amorphous HfO$_{2}$ with 6.7 OH/nm², reaction MoOCl4 → MoOCl4* (in which the surface's O-H bond parts), 1.19 nm² periodic slab, gas held at 10 Pa
functional: transition-state theory on HSE06-D3(BJ)//r2SCAN+rVV10
remark: r2SCAN+rVV10 missed its lab check on sticking probabilities; a structure isn't fully relaxed; includes a rearrangement of the surface; its electronic state is in doubt; one patch of a glass that a learned potential made; other bonds change too; with estimated vibrations
base-10 logarithm of the per-site net rate in s⁻¹ at 150 °C, assuming no competing reactions: -11.6
base-10 logarithm of the per-site net rate in s⁻¹ at 250 °C, assuming no competing reactions: -7.1
base-10 logarithm of the per-site net rate in s⁻¹ at 350 °C, assuming no competing reactions: -4.0
base-10 logarithm of the per-site net rate in s⁻¹ at 450 °C, assuming no competing reactions: -1.8

bare Ru(0001), reaction [C4H11O3Si]* + HfCl4 → Cl* + [C4H11O3Si]HfCl3* at a full inhibitor layer of butyltrihydroxysilane (bound by Si(nBu)(OH)3 → SiC4H11O3* + ½ H2; 5.1 per nm²), less one molecule per cell,, 1.57 nm² cell, gas at 10 Pa
functional: transition-state theory on r2SCAN+rVV10
remark: not checked against measurements; a higher saddle may lie on the way; from a constrained structure, not a true saddle; the product can fall back, so it assumes a further step that takes 1 s; the reference layer relaxed to a lower form; the top may be a constrained point on the way into the layer; with estimated vibrations
base-10 logarithm of the per-site net rate in s⁻¹ at 150 °C, assuming no competing reactions: -4.1
base-10 logarithm of the per-site net rate in s⁻¹ at 250 °C, assuming no competing reactions: -5.7
base-10 logarithm of the per-site net rate in s⁻¹ at 350 °C, assuming no competing reactions: -6.9